Simulation summary

corundum (aluminum oxide), Hf–C complex (Hf_Al–C_O), charge 0, spin 1/2, about C1 symmetry, nucleus: Al with 5 O at 1.87 to 2.06 Å and 1 C at 1.91 Å, 1.91 Å from the atom with the most spin / HSE06 hybrid DFT / quadrupole coupling eQVzz/h of ²⁷Al -13.6 MHz / field-gradient asymmetry η 0.21 / net spin on the atom (in its Voronoi cell) 0.005 electrons / net s spin on the atom (in its PAW sphere) -0.004 electrons / net p spin on the atom (in its PAW sphere) -0.004 electrons / net d spin on the atom (in its PAW sphere) 0.003 electrons